1. MnAu5Zn4 (space group P4/mmm): r²SCAN E_f -0.24 eV atom⁻¹